{"compound": "InGaZnO₄ (amorphous, low density, 5.24 g/cm³)", "system": "Ga atom (neighbours O at 1.83, 1.85 and 1.93 Å; H at 1.57 Å; nearest metal Ga at 2.99 Å; 1.57 Å from the defect) at an O vacancy holding two H (charge 0; as two H on metals; the missing O was bonded to 2 Ga and 1 Zn; nearest metals Zn at 1.7 Å, Ga at 2.0 Å, Ga at 2.7 Å, Zn at 2.8 Å and Zn at 3.5 Å)", "method": "LAK on r2SCAN geometries", "remark": "such values missed their lab check; a learned potential made the glass; includes a lasting rearrangement of the glass; the sign means little, as η is near 1", "quadrupole coupling C_Q of ⁷¹Ga [MHz]": 17.1, "field-gradient asymmetry η": 0.90}